First-principles data

compound; symmetry; system; functional; result
Sc2NbPt9; P4/mmm; Hf substituting for Sc, 1 in 4; GGA-PBEsol; "unit cell dimension a 3.958 angstrom; c lattice constant 11.88 angstrom; ⟨d⟩ from the doped site to its 12 NNs 2.812 angstrom; volume change per atom 0.459 %"
Sc4AsS3; I4/mmm; -; PET-OMAD-S (machine-learned potential); formation energy per atom -1.89 eV atom⁻¹
PdAuBi6; R-3; -; GGA-PBEsol; near-Fermi-level density of states (DOS, window half-width ≈ 0.4 eV) 0.478 states/eV per atom
CaPt2In; P63/mmc; -; r²SCAN-L; near-Fermi-level density of states (DOS, window half-width ≈ 0.2 eV) 0.399 states/eV per atom
ordered Ba0.5Sr0.5; P-3m1; (10-10) slab, 14.7 Å thick film; MS0; near-Fermi-level density of states (DOS, window half-width ≈ 0.2 eV) 1.703 states/eV per atom
Ta8Ir; I4/mmm; (1 1 0) slab, 13.7 Å thick film; HSE; near-Fermi-level density of states (DOS, window half-width ≈ 0.2 eV) 0.718 states/eV per atom
Li3UO4; I4/mmm; -; GGA-PBEsol; largest atomic spin magnetic moment 0.782 Bohr magnetons
MnPd14Cu; P4/mmm; neutral palladium vacancy (VPd) (site 3 of 5), 32-atom simulation cell, with respect to the elemental phases; PET-OMat-S (machine-learned potential); E_form 1.24 eV